Computed values

[PET-OMat-S (machine-learned potential)] TaAu2Al [P63/mmc] (remark: without LO-TO splitting): top zone-centre optical mode = 276 cm^-1
[PBEsol] cadmium mercury zinc sulfide (CdHgZn₂S₄) [P4̄2m, #111], [110]–[001] shear strain: +5.4% (remark: without LO-TO splitting): top zone-centre optical mode = 304 cm^-1
[PET-MAD-S 1.6+D3(BJ) (machine-learned potential)] BaO₈S₂Sr [R3̄, #148], 15 GPa (remark: without LO-TO splitting): top zone-centre optical mode = 1190 cm^-1
[r2SCAN] BInPSb [Pmm2, #25] (remark: without LO-TO splitting): top zone-centre optical mode = 764 cm^-1
[PET-OMat-S (machine-learned potential)] magnesium tin oxide (MgSnO₃) [P2₁/m, #11], under uniaxial strain of -2.4% in the [010] direction, other dimensions fixed (remark: without LO-TO splitting): top zone-centre optical mode = 696 cm^-1
[r2SCAN] Ca₆GeO₈ [Fm3̄m, #225] (remark: without LO-TO splitting): top zone-centre optical mode = 532 cm^-1
[MACE-MPA-0 (machine-learned potential)] aluminum silicide (Al₄Si) [I4/m, #87] (remark: without LO-TO splitting): top zone-centre optical mode = 260 cm^-1
[PET-MAD-S 1.6 (machine-learned potential)] magnesium titanium fluoride (MgTiF₆) [Fm3̄m, #225] (remark: without LO-TO splitting): top zone-centre optical mode = 656 cm^-1